DFT results

The Mg<sub>Ga</sub>–In<sub>Ga</sub> center in alpha-GaN (charge 0, spin 1/2, about C1 symmetry, nucleus: Ga with 4 N at 1.91 to 1.96 Å, 1.91 Å from the atom with the most spin, the 2nd highest in isotropic coupling's size of 3 such) was studied in HSE06 (remark: may not be the lowest state of this charge; the cell is far too small for this state; sensitive to the k-mesh), where its quadrupole coupling eQVzz/h of ⁶⁹Ga equals -12.4 MHz, its field-gradient asymmetry η equals 0.10, its net spin on the atom (in its Voronoi cell) equals -0.003 electrons, its net s spin on the atom (in its PAW sphere) equals -0.002 electrons, its net p spin on the atom (in its PAW sphere) equals -0.003 electrons and its net d spin on the atom (in its PAW sphere) equals 0.003 electrons.